Calculated properties

| crystal | symmetry | functional | E above hull [meV atom⁻¹] | crystal density [g/cc] |
|---|---|---|---|---|
| Ba$_{2}$CoO$_{4}$ | P2$_{1}$/c, no. 14 | r2SCAN+U | 0.0 | 5.56 |